Simulation summary

Mn$_{2}$TaHf (I4$_{1}$/amd) | DFT-PBEsol | formation energy: -0.23 eV/atom
YZr2Au3 (P4/mmm) | PET-OMAD-S (machine-learned potential) | formation energy: -0.61 eV/atom
MgIn2CdCl6 (R3) | DFT-PBEsol | formation energy: -1.20 eV/atom
NiGe$_{2}$ (C2/m) | PET-OMat-S (machine-learned potential) | formation energy: -0.12 eV/atom
AuHf$_{2}$As$_{4}$ (P-4m2) | hybrid DFT (HSE06) (remark: doubtful: it includes the strain energy of another functional's geometry) | formation energy: -0.69 eV/atom
La2RhPdB2N2 (P-4m2) | hybrid DFT (HSE06) | formation energy: -1.17 eV/atom
CdTlF$_{3}$ fluoroperovskite (Pm-3m) | DFT (r2SCAN) (remark: doubtful: two programs disagree under PBEsol) | formation energy: -2.25 eV/atom
HfRuGe (Ima2) | PET-OMat-S (machine-learned potential) | formation energy: -0.75 eV/atom
Mo$_{3}$SnS$_{2}$Te$_{6}$ (P3m1) | MS-PBEl (remark: doubtful: it includes the strain energy of another functional's geometry) | formation energy: -0.26 eV/atom
SnInAu (C2/m) | TM (remark: doubtful: it includes the strain energy of another functional's geometry) | formation energy: -0.11 eV/atom
Ti$_{2}$HfSiC$_{4}$ (P3m1) | PET-OMAD-S (machine-learned potential) | formation energy: -0.12 eV/atom
CdSb$_{2}$ (Pa-3) | hybrid DFT (HSE06) (remark: doubtful: it includes the strain energy of another functional's geometry) | formation energy: 0.18 eV/atom
Ti6MoWFe4 (I4/mmm) | mBEEF (remark: doubtful: it includes the strain energy of another functional's geometry) | formation energy: -0.23 eV/atom
Mn$_{5}$Mo$_{3}$ (P4/mmm) | DFT (LDA) | formation energy: 0.15 eV/atom
CoPt4Ni3 (I4/mmm) | optPBE-vdW (remark: doubtful: it includes the strain energy of another functional's geometry) | formation energy: -0.06 eV/atom
Au$_{3}$Rb$_{2}$CsSb$_{2}$ (R-3m) | DFT-PBEsol | formation energy: -0.44 eV/atom